According to HSEsol, a Mn-on-Fe substitution (Mn_Fe) in rhombohedral bismuth ferrite (on 1 of 6 sublattice sites) has a calculated gap between the highest occupied and lowest unoccupied levels of 1.831 eV, a M_tot per cell of 1 μ_B and a maximum atom-resolved spin moment of 4.106 μ_B.
According to r2SCAN+D3(BJ), a neutral Mo vacancy defect (Vac_Mo) (next to 3 Se and 3 Te) in ordered MoSe₁.₅Te₀.₅ (P3m1) (24 atoms/cell) (remark: doubtful: the moment doesn't fit the electron count, so bands are partly filled on this k-mesh) has a calculated gap between the highest occupied and lowest unoccupied levels of 0.000 eV.
At the DFT-r2SCAN level, a neutral In-on-As antisite in In4AsP3 (P-43m) (32-atom cell) shows a calculated gap between the highest occupied and lowest unoccupied levels of 0.000 eV.
According to PBE+D3(BJ), a neutral Se vacancy defect (Vac_Se) (next to 1 Bi and 5 Sb) in BiSb₃Se₂Te₄ (P1) (30 atoms/cell) has a calculated gap between the highest occupied and lowest unoccupied levels of 0.000 eV.
According to DFT (LDA), an O-on-N substitution (O_N) in Al₂NP (R3m) (12.5% O doping) has a calculated gap between the highest occupied and lowest unoccupied levels of 0.000 eV.
According to B3LYP, a neutral O vacancy defect (Vac_O) (next to 2 W) in alpha-tungsten(VI) oxide (P4/ncc) (32 atoms/cell) has a calculated gap between the highest occupied and lowest unoccupied levels of 0.000 eV and a maximum atom-resolved spin moment of 0.000 μ_B.
According to PBE+D3(BJ), ordered CuIn₀.₅Ga₀.₅Se₂ (I-4) has a calculated gap between the highest occupied and lowest unoccupied levels of 0.000 eV.
According to DFT-PBE, In₃Ga₃P₂As₄ (P2) has a calculated gap between the highest occupied and lowest unoccupied levels of 0.029 eV.
According to PBE+D3(BJ), a Sb-on-Se substitution (Sb_Se) (next to 3 Ga) in ordered In₀.₇₅Ga₀.₂₅Te₀.₅Se₀.₅ (P3m1) (on 1 of 8 sublattice sites) (remark: doubtful: the moment doesn't fit the electron count, so bands are partly filled on this k-mesh) has a calculated gap between the highest occupied and lowest unoccupied levels of 0.000 eV.
According to r2SCAN+rVV10, a Pb-on-In substitution (Pb_In) (site 6 of 8) in ordered InTe₀.₂₅Se₀.₃₇₅S₀.₃₇₅ (P3m1) (12.5% Pb doping) has a calculated gap between the highest occupied and lowest unoccupied levels of 0.000 eV.
According to DFT-HSE06, a Ge-on-Al substitution (Ge_Al) (site 1 of 4) in ordered AlTe₀.₂₅Se₀.₂₅S₀.₅ (P3m1) (on 1 of 16 sublattice sites) has a calculated gap between the highest occupied and lowest unoccupied levels of 0.000 eV.
At the DFT-PBEsol level, a neutral Y-on-Sc antisite (site 1 of 3) in YScN2 (Cm) (36-atom cell) shows a calculated gap between the highest occupied and lowest unoccupied levels of 0.000 eV.